With GFN1-xTB (tight binding), we obtain for GaAlAs2 [#156] (+1.5% biaxial strain in the (0001) plane) a V/N of 23.3 Å^3/atom.
Calculations on Ba4PI4Br [#12] (+0.8% biaxial strain in the (100) plane) with GGA-PBEsol yield a lowest zone-centre optic mode frequency (negative when imaginary) of 15.97 cm-1, a mean high-frequency relative permittivity of 4.246 and a zero-frequency electronic refractive index (directional average) of 2.061.
With vdW-DF3-opt1, we obtain for Ag3NbS2TeSe [#8] a directional harmonic mean hole mass ⟨1/mh*⟩⁻¹ of 0.572 m_0.
With r²SCAN, we obtain for SnSi3 [#164] (on the lattice of GeSi3) a lowest zone-centre optic mode frequency (negative when imaginary) of 39.01 cm-1.
Calculations on SnGe4SiN8 [#160] with GGA-PBEsol yield a shear sound speed (polycrystalline) of 5.038 km s⁻¹ and a Debye temperature from elastic wave velocities of 764.6 K.
With r²SCAN, we obtain for ScZr3N4 [#221] a calculated band gap of 0.00 eV.
With HSE, we obtain for Hf2SnZrSe8 [#156] (remark: doubtful: it includes the strain energy of another functional's geometry) a formation energy from the elements of -1.25 eV/atom.
Calculations on antiperovskite Sr3NSb [#221] with GGA-PBEsol yield a shear modulus (VRH average) of 41.29 GPa, a Young's modulus (Voigt–Reuss–Hill average) of 97.31 GPa, a c11 of 111.1 GPa, a c12 of 20.08 GPa, a c44 of 38.69 GPa and a maximum zone-centre vibrational frequency of the computational cell of 392.2 cm-1.